crystal	space group	case	functional	remark	result	observed
Zr6RuTe2	P-62m	-	r²SCAN	has imaginary modes; without LO-TO splitting	top zone-centre optical mode 222 cm^-1	-
CuInSeS	I212121, No. 24	-	r²SCAN	-	root mean square displacement (RMSD) of Cu along the crystallographic a axis at 298 K 0.134 angstrom; √⟨u_b²⟩ of Cu at 298 K 0.137 angstrom; rms vibrational amplitude of copper in the c direction at 298 K 0.131 angstrom; root mean square displacement (RMSD) of In along the crystallographic a axis at 298 K 0.108 angstrom; √⟨u_b²⟩ of In at 298 K 0.107 angstrom; rms vibrational amplitude of indium in the c direction at 298 K 0.106 angstrom	-
C8H24O12Si8	R-3	-	r²SCAN+rVV10	without LO-TO splitting	top zone-centre optical mode 3135 cm^-1	-
BiScO3	Pnma, No. 62	conduction electrons	r²SCAN + spin-orbit coupling	-	thermoelectric power (TEP) at 900 K with doping of 1e+18 per cubic centimetre -786 uV/K; thermoelectric power (TEP) at 900 K with doping of 1e+19 per cubic centimetre -588 uV/K; thermoelectric power (TEP) at 900 K with doping of 1e+20 per cubic centimetre -389 uV/K; thermoelectric power (TEP) at 900 K with doping of 1e+21 per cubic centimetre -192 uV/K	-
orthorhombic Sm2TiO5	-	-	r²SCAN	-	volume per atom 14 Å3/atom	-
Na2MgAlF7	Imma	electrons	HSE06 + spin-orbit coupling	-	thermoelectric power (TEP) at 300 K with doping of 1e+18 per cubic centimetre -422 uV/K; thermoelectric power (TEP) at 300 K with doping of 1e+19 per cubic centimetre -230 uV/K; thermoelectric power (TEP) at 300 K with doping of 1e+20 per cubic centimetre -77 uV/K	-
4H-Ge	-	temp. 300 K	r²SCAN	-	κ_L 44 W/(m K); isotopically pure lattice thermal conductivity 50 W/(m K); lattice thermal conductivity κ_L for 100 nm grains 16 W/(m K); thermal diffusivity α (lattice only) 26 mm²/s; C_V/V 1.68 MJ/(m³ K); heat-capacity-weighted anharmonic phonon linewidth as a percentage of frequency 0.43	Ge (Fd-3m): thermal conductivity = 59 W/(m K) (300 K)
RbOH·H2O	Cmc21, No. 36	p-type transport	r²SCAN + spin-orbit coupling	The holes are so heavy that they may hop rather than move in bands, which the calculation assumes	thermoelectric power (TEP) at 300 K with doping of 1e+18 per cubic centimetre 862 uV/K; thermoelectric power (TEP) at 300 K with doping of 1e+19 per cubic centimetre 664 uV/K; thermoelectric power (TEP) at 300 K with doping of 1e+20 per cubic centimetre 465 uV/K; thermoelectric power (TEP) at 300 K with doping of 1e+21 per cubic centimetre 267 uV/K	-
Rb2PdP2	Cmcm, No. 63	temp. 300 K	r²SCAN+rVV10	-	v_median of heat carriers along the axis of largest κ 1.3 km s⁻¹; τ_median of heat carriers along the axis of largest κ 4.6 ps	-
GeSi64	P-43m, No. 215	-	r²SCAN	-	average on-site IFC (Ge) 71 N/m; average on-site IFC (Si) 208 N/m	-
AgInSnSe4	I-4, No. 82	-	HSE06	-	ion-clamped dielectric constant 7.19; optical refractive index 2.68; optical birefringence 0.028; sub-bandgap reflectance 0.209; high-frequency polarizability α_∞ 31.3 Å³ per formula unit	-
MnCr2O4	Fd-3m, No. 227	-	r²SCAN+U	-	Mn phonon band center 209 cm^-1; Cr phonon band center 325 cm^-1; O phonon band center 480 cm^-1	-